bare W(110), reaction Ru(tmm)(CO)3 → C7H5O3Ru* + H* (by C-H scission; Ru(tmm)(CO)3 = tricarbonyl(trimethylenemethane)ruthenium) at a full inhibitor layer of butanal (bound by butanal → C4H7O* + ½ H2; 4.0 per nm²), less one molecule per cell,, 1.48 nm² cell | rev-vdW-DF2//r2SCAN+rVV10 (remark: not checked against measurements; the inhibitors move aside, over an unknown barrier; the top may be a constrained point on the way into the layer) | saddle-point energy relative to the isolated reactants: 0.61 eV | change in transition-state energy due to the inhibitor (inhibited − uninhibited, most favorable site on each): 5.61 eV
a-SiO2 slab with 4.1 surface OH per nm², reaction [C2H5O]* + MoOCl4 → Cl* + [C2H5O]MoOCl3 at a full inhibitor layer of ethanol (bound by EtOH + OH* → C2H5O* + H2O; 3.4 per nm²), less one molecule per cell,, 1.45 nm² cell | r2SCAN+rVV10 (remark: not checked against measurements; one patch of a glass that a learned potential made; the slab has a lower form) | saddle-point energy relative to the isolated reactants: 0.36 eV | E_a from the adsorbed state: 1.36 eV | energy of the adsorbed products relative to the separated reactants: -0.49 eV | reaction energy between isolated reactants and isolated products: 0.07 eV
bare Ru(0001), reaction [I]* + HfCp(NMe2)3 → NMe2* + [I]Hf(C5H5)(NMe2)2 (HfCp(NMe2)3 = (cyclopentadienyl)tris(dimethylamido)hafnium) at a full inhibitor layer of iodoethane (bound by EtI → C2H4* + I* + ½ H2; 2.5 per nm²), 1.57 nm² cell | optB88-vdW//r2SCAN+rVV10 (remark: not checked against measurements; from a constrained structure, not a true saddle) | saddle-point energy relative to the isolated reactants: 1.37 eV | E_a from the adsorbed state: 2.37 eV
a-Al2O3 slab with 7.2 surface OH per nm², reaction O-H* + Si3H8 → O-SiH(SiH3)2* + H2, 1.11 nm² cell | HSE06-D3(BJ)//r2SCAN+rVV10 (remark: r2SCAN+rVV10 missed its lab check on barriers; a higher saddle may lie on the way; one patch of a glass that a learned potential made; other bonds change too; the slab has a lower form) | saddle-point energy relative to the isolated reactants: -0.02 eV
amorphous Si3N4 with 4.3 NH2 and 4.3 NH per nm², reaction Mo(C6H6)2 → Mo(C6H6)* + C6H6, 1.16 nm² cell | optB88-vdW//r2SCAN+rVV10 (remark: r2SCAN+rVV10 missed its lab check on barriers; a lower path may exist; a structure isn't fully relaxed; its edge-sharing tetrahedra may be unusually reactive; one patch of a glass that a learned potential made; the saddle may be that of another motion; the slab has a lower form) | saddle-point energy relative to the isolated reactants: 1.02 eV
a-HfO2 slab with 6.7 surface OH per nm², reaction O-H* + HfCp(OMe)3 → O-Hf(C5H5)(OMe)2* + MeOH (HfCp(OMe)3 = (cyclopentadienyl)trimethoxohafnium) at a full inhibitor layer of bis(dimethylamino)dimethylsilane (bound by SiMe2(NMe2)2 + H* → SiC4H12N* + C2H7N; 1.7 per nm²), 1.19 nm² cell | optB88-vdW//r2SCAN+rVV10 (remark: not checked against measurements; includes a rearrangement of the surface; one patch of a glass that a learned potential made; the top may be a constrained point on the way into the layer) | saddle-point energy relative to the isolated reactants: -0.18 eV | change in transition-state energy due to the inhibitor (inhibited − uninhibited, most favorable site on each): 1.68 eV
bare TiN(100), reaction MoCl5 → MoCl4* + Cl* at a full inhibitor layer of butylphosphonic acid (bound by BuPO3H2 → PC4H10O3* + ½ H2; 5.6 per nm²), less one molecule per cell,, 1.78 nm² cell | optB88-vdW//r2SCAN+rVV10 (remark: not checked against measurements; an unconfirmed saddle) | saddle-point energy relative to the isolated reactants: -0.85 eV | change in transition-state energy due to the inhibitor (inhibited − uninhibited, most favorable site on each): 4.22 eV